When N_O in a-InGaZnO₄ (former O site (originally 3 × Zn at 1.92/1.95/2.22 Å, 1 × In at 2.09 Å)) is calculated with DD-PBE0 (remark: a learned potential made the glass; not checked against measurements, and a related check on crystals missed; a single hole may be bound too weakly; one site in one model), the effective Hubbard correlation energy U of the defect is 0.45 eV.